Calculated properties

Compound; Space group; System; Method; Remark; Result
AlH⁻ + Cl dissociation channel of isolated AlHCl⁻; -; -; ωB97M-V//ωB97X-D3(BJ); not checked against measurements; dissociation energy (T = 0 K) 5.12 eV
bixbyite In2O3(111) with 3.4 bridging OH nm⁻², after Cl substitution of 2.3 OH nm⁻²; -; surface area of 1.78 nm² per cell; RPBE//r2SCAN+rVV10; -; surface-modification-induced change in vacuum level relative to the electrostatic potential at the slab center 1.26 eV
SiCO glass without hydrogen (carbon content 9 at.%, represented by Si42C10O64); -; one NH3 molecule, TS geometry at one supercell's bottleneck, ringed by 9 Si and 9 O atoms and centred 2.38 Å from the nearest atom of the empty host, with a closest H–O contact of 2.22 Å; r2SCAN+rVV10; "the glass is a bond-switching model; for the intact gas, which may also react with the glass"; "harmonic vibrational frequency of the guest's 7th highest mode with the glass atoms frozen 420 cm⁻¹; harmonic vibrational frequency of the guest's 8th highest mode with the glass atoms frozen 360 cm⁻¹; harmonic vibrational frequency of the guest's 9th highest mode with the glass atoms frozen 280 cm⁻¹; harmonic vibrational frequency of the guest's 10th highest mode with the glass atoms frozen 210 cm⁻¹; harmonic vibrational frequency of the guest's 11th highest mode with the glass atoms frozen 150 cm⁻¹"
O_i defect in amorphous In-Ga oxide, cation ratio In:Ga = 1:1; -; site relaxing to a peroxide at q = 0, first O: d(O–Ga) = 1.93, 1.94 Å, second O: d(O–Ga) = 1.98 Å, d(O–In) = 2.15 Å; HISS; "a learned potential made the glass; not checked against measurements, and a related check on crystals missed; a single hole may be bound too weakly; one site in one model; includes a lasting rearrangement of the glass"; "transition level ε(−/0) measured down from the CBM 1.52 eV; transition level ε(2−/−) measured down from the CBM 1.99 eV; transition level ε(−/0) measured from the VBM 2.27 eV; transition level ε(2−/−) measured from the VBM 1.80 eV"
monoclinic (P21/c) ZrO2 with Nb on 3.12% of the cation sites and N on 1.56% of the anion sites; -; stress-free, one quasi-random Zr31NbO63N cell; r2SCAN+rVV10; -; "mean BEC of Nb 6.01 e; mean BEC of Zr 5.32 e; mean BEC of O -2.66 e; mean BEC of N -3.23 e"
amorphous InGaZnO4 of low density (4.75 g/cm³); -; "O atom (bonded to 1 In and 2 Zn; 2.95 Å from the defect) at an O vacancy (charge +2; the missing O was bonded to 1 Ga and 2 Zn; nearest metals Ga at 2.5 Å, Zn at 2.8 Å, Zn at 2.9 Å, In at 3.0 Å and Ga at 3.7 Å)"; LAK on r2SCAN geometries; "such values missed their lab check; a learned potential made the glass"; ¹⁷O quadrupole coupling constant (C_Q) 5.31 MHz
Gd,Ga-codoped m-ZrO2 (P21/c), 6.25% Gd and 6.25% Ga per cation site, compensating V_O on 3.12% of O sites; -; fully relaxed, single Zr28Gd2Ga2O62 SQS; r2SCAN+rVV10; -; "angle between the a and c axes of the monoclinic cell (β) 98.5 deg; cell volume normalized per cation site 35.18 Å3"
SiH(NMe2)3 adsorbed on Si(100)-(2×1), with one OH and one H on each dimer, and every OH on the same side of the row; -; intact molecule, surface coverage 0.85 nm^-2; rev-vdW-DF2//r2SCAN+rVV10; not checked against measurements; adsorption energy E_ads (negative = exothermic) -0.79 eV
isolated neutral B–Cs diatomic system; -; classical trajectories on the repulsive branch of the lowest potential curve found, at the stated c.m. energy; scalar-relativistic Hartree-Fock; "not checked against measurements; the basis may hold a barely bound electron too tightly"; "momentum transfer cross-section σmt at a collision energy of 1000 eV 0.747 Å²; momentum transfer cross-section σmt at a collision energy of 3000 eV 0.310 Å²"
beta-Ga2O3; C2/m, No. 12; N substitutional on O (N_O), 3-coordinate O site, mean O–Ga bond length 1.87 Å, spin-only moments 1 μB (charge 0) and 0 μB (charge -1), charge -1 in a higher-lying local minimum; DD-r2SCAN; such barriers missed their lab check, and real ones can be far lower; "classical barrier for electron capture at charge state 0 (configuration-coordinate diagram) 0.06 eV; Marcus barrier height for electron trapping at the defect with charge 0 0.06 eV"
V on Ta's site in amorphous Ru50Ta50; -; mean over sites; RPBE on r2SCAN geometries; "not checked against measurements; a learned potential made the glass; only 2 sites gave a value"; substitutional formation energy referenced to bulk V and bulk Ta 0.29 eV
4H-SiC; P63mc; interstitial F next to interstitial O, 4H polytype, charge 0, spin 1/2, about Cs symmetry; r2SCAN on HSE06 geometries; this charge is never the stable one; "spin population summed over all C atoms 0.81 electrons; spin population summed over all F atoms 0.04 electrons; spin population summed over all O atoms 0.06 electrons; spin population summed over all Si atoms 0.09 electrons"